ZrO2 (Pca2₁) doped with Ce at 6.25% of the cation sublattice (Zr30Ce2O64 SQS (one configuration), (001) film strained biaxially by -3%, collective polarization reversal, anions crossing the cation planes, Pbcm-mediated) was studied in LDA (remark: not checked against measurements), where its switching barrier equals 97.1 meV per formula unit, its energy of the reversed state relative to the start, with the dopants left in place equals -0.2 meV per formula unit and its spontaneous polarization (half the charge switched along c) equals 68.7 μC/cm². Within r2SCAN+rVV10, a bilayer of WSSe (Se-W-S from the bottom) on MoSSe (S-Mo-Se from the bottom) midway between AbA BcB and AbA CaC stacking (anion positions in capital letters, lowest plane first, strained to remove the lattice mismatch) (remark: not checked against measurements) is found to have an energy relative to AbA BcB stacking of 12.51 meV per unit cell, an interlayer spacing between the facing atomic planes of 3.422 Å and an electrostatic potential step (vacuum above minus below) of 51.6 mV. The reaction HfCl* + 3 F* → Hf vacancy + HfF3Cl(g) at a top Hf atom (originally bonded to 5 F and 1 O) on a-HfO2 with an areal fluorine density of 6.7×10¹⁴ cm⁻² (A = 1.19 nm² per surface cell) was studied in ωB97M-V//r2SCAN+rVV10 (remark: not checked against measurements; one patch of a glass that a learned potential made; the surface is metastable, as it has a lower form), where its desorption energy of the etch product equals 4.53 eV. Within r2SCAN+rVV10, the reaction [C6H5N]H* + InMe3 → [C6H5N]InMe2* + CH4 (InMe3 = trimethylindium) at a full inhibitor layer of aniline (bound by aniline → C6H6N* + ½ H2; 2.6 per nm²) on bare Mo(110) surface (slab cell with a surface area of 1.54 nm²) (remark: not checked against measurements) is found to have a transition-state energy (relative to the separated reactants) of 0.61 eV, an activation barrier (from the adsorbed state) of 1.42 eV, a reaction energy (from the separated reactants to the adsorbed products) of -1.00 eV and a reaction energy (from the separated reactants to the separated products) of -0.81 eV. gaseous TaH2Cl (name: chlorodihydridotantalum) was studied in ωB97M-V//ωB97X-D3(BJ), where its Ta 5d share of the orbital emptied by vertical ionization equals 97 % and its root-mean-square radius of the orbital emptied by vertical ionization equals 1.3 Å. Within rev-vdW-DF2, BiCl3(s) (molecular crystal, space group Pnma) (remark: the crystal's bond lengths may be wrong, to judge by measurements) is found to have a mean Bi-Cl bond length of 2.616 Å, a shortest intermolecular Cl-Cl contact of 3.39 Å and a shortest intermolecular Bi-Cl contact of 3.01 Å. YCo2B2 (space group I4/mmm) was studied in r2SCAN + Boltzmann transport (remark: this method missed its lab check), where its phonon-limited resistivity at 295 K (along a) equals 14.5 μΩ cm, its phonon-limited resistivity at 295 K (along c) equals 9.33 μΩ cm and its phonon-limited resistivity at 295 K (averaged over directions) equals 12.3 μΩ cm. Si-H bond oxidation by aqueous HO2⁻ (SiGe cluster model SiH(GeH3)F-H) (microsolvated by 3 additional H2O, c(etchant) = 1 mol/L, oxidation in multiple steps) was studied in r2SCAN-D4/SMD//B3LYP-D4 (remark: this method missed its lab check; no saddle was found, so a constrained structure stands in for it; in ωB97M-V/SMD it lies below a neighboring minimum, so is no barrier from that side), where its Gibbs energy of the first transition state relative to the separated reactants (Si-O forms, 25 °C) equals 21.7 kJ/mol. Au_i in beta-trisilicon tetranitride (charge -2, spin 1/2, about Cs symmetry, nucleus: Au with 4 Si at 2.54 to 2.68 Å and 7 N at 2.65 to 2.88 Å, part of the defect, 2.68 Å from the atom with the most spin) was studied in PBEsol on HSE06 geometries (remark: transition-metal guests' couplings missed their lab check; this charge is never the stable one), where its isotropic ¹⁹⁷Au hyperfine coupling a equals 238 MHz and its axial ¹⁹⁷Au hyperfine coupling b (A∥ = a + 2b) equals 3.14 MHz. An H atom (neighbours Ga at 1.65 Å (which has 3 O), Zn at 1.74 Å (3 O); nearest O at 2.40 and 2.59 Å) at an O vacancy holding one H (charge +1; as H on metal; the missing O was bonded to 1 Ga and 2 Zn; nearest metals Ga at 1.9 Å, Zn at 2.1 Å, Zn at 2.2 Å, Zn at 3.0 Å and Ga at 3.0 Å) in amorphous InGaZnO4 with a low mass density of 5.24 g cm⁻³ was studied in r2SCAN (remark: such values missed their lab check, which had only other elements; a learned potential made the glass; includes a lasting rearrangement of the glass), where its quadrupole coupling C_Q of ²H equals 0.085 MHz and its field-gradient asymmetry η equals 0.11. Within r2SCAN, an O atom (bonded to 2 Ga and 2 Zn; 2.44 Å from the defect) at an O vacancy holding one H (charge -1; as H on metal; the missing O was bonded to 3 Ga; nearest metals Ga at 1.8 Å, Ga at 2.0 Å, Ga at 2.3 Å, In at 2.8 Å and Ga at 2.9 Å) in a-InGaZnO (In:Ga:Zn = 1:4:1) (remark: not checked against measurements; a learned potential made the glass; metals trap two of the electrons, and in HSE06 such forms are almost never as stable as charge +1; includes a lasting rearrangement of the glass; without the cell's charged background, about 0.2 eV higher per unit of positive charge; with the core hole its sign may differ) is found to have an initial-state O 1s binding-energy shift (relative to its element's mean in the defect-free film) of 0.64 eV and an initial-state O 1s binding-energy shift (relative to the same atom without the defect) of 0.01 eV. Within harmonic transition-state theory on RPBE//rev-vdW-DF2, COH(ads) → CO(ads) + H(ads) on Si-terminated tetragonal MoSi2(112) is found to have a log10 of the forward rate constant in s⁻¹ (200 °C) of 5.4, a log10 of the forward rate constant in s⁻¹ (300 °C) of 6.7, a log10 of the forward rate constant in s⁻¹ (400 °C) of 7.6 and a log10 of the backward rate constant in s⁻¹ (300 °C, per site at unit coverages) of 0.8.